DFT results

We ran r2SCAN on HSE06 geometries on the (N_O + Vac_O) complex in periclase (magnesium monoxide) (charge 0, spin 1/2, about C2v symmetry, nucleus: Mg with 5 O at 2.02 to 2.10 Å, 3.12 Å from the atom with the most spin, mean of 2 alike) and found that its ²⁵Mg nuclear quadrupole coupling constant is 5.77 MHz and its local spin population from Voronoi analysis is 0.122 electrons.